Within PBEsol+D3, monoclinic LaAlO3 (lanthanum aluminate) (C2/c) is found to have a formation enthalpy of -3.28 eV per atom. Experimentally, LaAlO3 (perovskite, R-3c) has a formation enthalpy of -1801.6 kJ/mol (298 K).

Iridium-site bismuth in trigonal IrGe4 (P3_121) (1 in 6) was studied in r2SCAN, where its density of states within about 0.4 eV of the Fermi energy equals 0.277 states/eV per atom.

Within TPSS, the (001) surface plane of orthorhombic NaLiTe (Pnma) (8.3 Å film) is found to have a VBM depth below vacuum of 3.99 eV.

Within r2SCAN, a neutral chromium antisite on the titanium site in tetragonal Hf2TiCrN4 (I-4m2) (32-atom cell, from the pure elements) (remark: doubtful) is found to have an energy of formation of 2.23 eV.

Within LDA, the (100) surface of Tl2ZnF4 (I4/mmm) (8.2 Å film) is found to have a calculated smallest direct gap of 3.776 eV.

Within r²SCAN+SOC, antifluorite potassium hexabromoosmate is found to have a density of states within about 0.4 eV of the Fermi energy of 0.299 states/eV per atom, a largest on-site spin moment of 1.341 μB and a highest atom-resolved orbital moment m_L in absolute value of 0.415 μB.

Within r²SCAN+SOC, the (0001) surface plane of rhombohedral Ag8Cu (R-3) (20.8 Å film) is found to have a work function of 4.35 eV.

The (110) surface of TaNbCo (Fmmm) (4.3 Å film) was studied in HSE12 (remark: doubtful: it includes the strain energy of another functional's geometry), where its surface energy per unit area equals 2.89 J m-2.